Task: estimate the r²SCAN result for SiWO5 (space group I4mm).
Answer: mean atomic volume 14.7 A^3/atom